PCl3 adsorbed on clean cubic TaN(100) (distorted), coverage 0.65 per nm², reacted: split into P (on N and Ta) and 3 × Cl (on Ta), 3 P-Cl bonds opened; r2SCAN+rVV10 (remark: the thin slab distorts; the surface is metastable, as it has a lower form); shortest bond from adsorbate P to surface Ta: 2.48 Å; shortest bond from adsorbate Cl to surface Ta: 2.35 Å; shortest bond from adsorbate P to surface N: 1.73 Å